Ca2Ag7Zn [P-4m2] / r²SCAN / colour parameter L* 91 / colour parameter a* 0.00 / b* value 4 / C*_ab 4
Sc2RuAl [P4/mmm] / r²SCAN / volume-normalised absorption cross-section of a small spherical particle in water over 400–700 nm 12 μm²/μm³ / volume-normalised absorption cross-section of a small spherical particle in water over 700–1350 nm 5.8 μm²/μm³
Pt2NbGa [P6_3/mmc] / r²SCAN / interband contribution to ε_2 at 3 eV 19 / interband contribution to ε_2 at 5 eV 11
Pd2PtIn [Pmmn] / r²SCAN / EFG V_zz (Pd) 2.00 ×10²¹ V/m² / asymmetry parameter of the electric field gradient at Pd 0.73 / size of the Pd NMR quadrupolar coupling C_Q 31.9 MHz / highest-frequency Pd NQR line 8.82 MHz / EFG V_zz (In) -1.43 ×10²¹ V/m² / asymmetry parameter of the electric field gradient at In 0.44
Ca3CuAg3 [C2/m] / r²SCAN / cell volume per atom 24 Å^3/atom
Mg5MnO6 [C2/m] / r²SCAN+U / C44 109 GPa / C55 109 GPa / C66 124 GPa / C15 20.9 GPa / C25 -20.4 GPa / C35 -0.3 GPa
Mg2PaOsO8 [Cmmm] / r²SCAN / electron DOS mass m_de 3.7 m_e / effective density of states at the conduction band edge at 300 K 1.8e+20 cm⁻³ / ΔE to next CB (same spin) 0.24 eV / hole eff. mass 1.9 m_e / hole DOS effective mass 4.4 m_e / VB effective density of states at 300 K 2.3e+20 cm⁻³
FeNi2Ga3 [P4/mmm] / r²SCAN / ħω_p (intraband, unscreened) 4.12 eV / lowest-energy plasmon 17.50 eV / −Re(ε)/Im(ε) at a wavelength of 633 nm 0.04 / fraction of incident sunlight absorbed by an opaque specimen 42 % / T_vis of a 10 nm film 28 % / ⟨ε_2^inter⟩ (800–2500 nm) 39
TlMgNpCl6 [P-31c] / r²SCAN+U / theoretical direct gap E_g^dir 2.92 eV / theoretical energy gap including spin-orbit interaction 2.73 eV
MgPd6As2 [C2/m] / r²SCAN / colour parameter L* 80 / colour parameter a* 1 / b* value 7 / C*_ab 7
YCrSb3 [Pbcm] / r²SCAN / E_form -0.5 eV atom⁻¹
CdNiIO6 [P-31c] / r²SCAN / electron occupation of the 2p subshell per oxygen atom 5.0 / VBM-referenced center of mass of the occupied O 2p partial DOS -3.65 eV